* Al(CH3CH(CH2)CH3)(Me-amd) adsorbed on Al-terminated θ-CuAl2(001), Me-amd: N,N'-dimethylacetamidinate: rev-vdW-DF2 longest Al–N bond in the adsorbed species 1.99 Å, longest C–N bond in the adsorbed species 1.53 Å
* amorphous In-Ga-Zn oxide (In:Ga:Zn = 3:2:1), Ga atom (with a share of the trapped electrons; neighbours O at 1.88, 1.92 and 1.94 Å; nearest metal In at 2.62 Å; 2.08 Å from the defect) at an O vacancy holding one H (charge -1; as H on metal; the missing O was bonded to 2 In, 1 Ga and 1 Zn; nearest metals Ga at 2.1 Å, In at 2.1 Å, Zn at 2.4 Å, In at 2.5 Å and In at 3.6 Å): HSE06 on r²SCAN geometries (remark: such values missed their lab check; a learned potential made the glass; metals trap two of the electrons, and in HSE06 such forms are almost never as stable as charge +1; includes a lasting rearrangement of the glass) NQCC C_Q for Ga-71 47.0 MHz, EFG asymmetry parameter η 0.30
* amorphous InGaZnO4 (cooled at 3 K/ps), In atom (bonded to 5 O; 3.86 Å from the defect) at an O vacancy holding two H (charge 0; as two H on metals; the missing O was bonded to 3 Ga; nearest metals Ga at 1.6 Å, Ga at 2.1 Å, Ga at 2.8 Å, Ga at 2.9 Å and Zn at 3.3 Å): HSE06 on r²SCAN geometries (remark: such values missed their lab check, which had only other elements; a learned potential made the glass; includes a lasting rearrangement of the glass) QCC C_Q for In-115 -300 MHz
* electron-attachment-induced cleavage of vapor-phase TeOBr₂ into neutral TeOBr and the atomic bromine anion: r²SCAN-D4//ωB97X-D3(BJ) (remark: not checked against measurements) 0 K thermochemical threshold energy -1.18 eV
* the 180° domain wall on (10-10) in wurtzite CuI, the zigzag inversion boundary IDB*, at +3% biaxial strain across the polar axis: r²SCAN+rVV10 (remark: not checked against measurements; small changes of the gap are unreliable) calculated energy gap (of a single domain, on the supercell's k-mesh) 1.65 eV, calculated energy gap (with the walls, on the supercell's k-mesh) 1.64 eV, valence band edge relative to the single-domain value -0.05 eV, conduction band edge relative to a single domain's -0.06 eV
* GaN (space group P6₃mc), ordered alloy formed by replacing 1 out of every 2 Ga atoms with Sc, wurtzite structure, neutral GaScN2 cell of symmetry P3m1, Sc fills whole (0001) planes, in shear on (10-10) along [-12-10], other stresses relaxed: r²SCAN relative volume change at 1.4% shear strain 0.0 %, relative volume change at 3.5% shear strain 0.0 %, relative volume change at 7% shear strain -0.2 %, relative volume change at 10.5% shear strain -0.4 %, relative volume change at 14% shear strain -0.8 %, relative volume change at 17.5% shear strain -1.5 %
* bare AlN(10-10), band of the antisymmetric deformation of CH3 bonded to Si (mixed with the antisymmetric deformation of CH3 bonded to Al and Si; 4 modes per cell) at the reacting site after the step SiMe3(NMe2) → SiMe3* + NMe2*, 0.9 nm² cell: r²SCAN+rVV10 (remark: not checked against measurements; the product may have lower forms) absolute IR intensity A per cell (E-field perpendicular to the surface) 2.2 km/mol
* O vacancy near the interface of HfO₂ on SiO₂ on Si(110), 2.9 Å into the amorphous HfO2 from interface 2, the first interface of SiO2 with HfO2, at a site bonded to 4 Hf, Fermi level at the VBM of Si, against O2 molecules: HSE06 (remark: one site in one model; the defect moves or rebonds away from this site; a lower structure may be missing; not checked against measurements) E^f (q = +2) 2.27 eV
* hydroxylated monoclinic HfO2(-111), with 2.3 terminal OH and 2.3 bridging OH per nm², C atom (in CH3; bonded to 3 H, and to O of the surface) of reacted CH2 (turned into CH3 (with H from the slab, on O)), coverage 0.76 per nm²: r²SCAN ΔSCF on r²SCAN+rVV10 geometries (remark: not checked against measurements; other products may be lower) E_B(C 1s) − E_B(C 1s of C bonded to 4 H in gas-phase CH₄) 0.12 eV, initial-state contribution to the C 1s core-level shift relative to C bonded to 4 H in gas-phase CH₄ 1.72 eV, final-state relaxation contribution to the C 1s chemical shift from carbon bonded to 4 hydrogen atoms in the free CH₄ molecule -1.60 eV
* sinoite (Si₂N₂O), vacancy on the Si sublattice paired with F substituting for O (V_Si–F_O), charge -1, spin 1, about C1 symmetry, nucleus: Si with 1 O at 1.62 Å and 3 N at 1.69 to 1.74 Å, 3.41 Å from the atom with the most spin: DD-PBE0 on HSE06 geometries net spin within the atom's Voronoi cell 0.004 electrons
* aqueous equilibrium [TiF6]²⁻ + F⁻ ⇌ [TiF7]³⁻: ωB97M-V/SMD//B3LYP-D4 with no outer waters (remark: this method missed its lab check; the method's mean absolute error on like measurements is 8.1 log units) log stability constant (log₁₀ K) at 25 °C -17.2, standard Gibbs energy of reaction (Δ_rG°) at 25 °C 97.9 kJ/mol
* wurtzite Al₀.₆₇Sc₀.₃₃N alloyed with Ga at 8.33% of the cation sites, (0001) film at +3% biaxial strain, one quasi-random Al28Sc16Ga4N48 cell: r²SCAN+rVV10 ECN of N 3.8, mean bond length at N sites 1.974 Å